DFT results

Calculations on a loss peak (mostly the O-H stretch of OH bonded to La) in the infrared difference spectrum (after less before, reacting groups only, field normal to the surface, 20 cm-1 line width) of the step La-O-H* + Hf(NMe2)4 → La-O-Hf(NMe2)3* + HNMe2 (earlier: LaCp3 binds at O-H and loses Cp as CpH, then H2O replaces the grafted group's Cp with OH, releasing CpH (twice)) on alpha-cristobalite SiO2 (101) surface carrying 4.9 × 10¹⁴ single silanols/cm² (cell area 1.6 nm²) with r2SCAN+rVV10 (remark: such values missed their lab check in r2SCAN+rVV10; other bonds also changed, which the equation doesn't show; the product may have lower forms) yield a harmonic vibrational wavenumber ν̃ of 3864 cm^-1.
Calculations on the complex formed by hafnium-site yttrium and a lithium interstitial defect in monoclinic HfO2 (charge +1, spin 1/2, about C1 symmetry, nucleus: Y with 7 O at 2.16 to 2.35 Å, part of the defect, 2.28 Å from the atom with the most spin) with PBEsol on HSE06 geometries (remark: a lower, rearranged state exists) yield a Voronoi spin population of the atom of -0.004 electrons.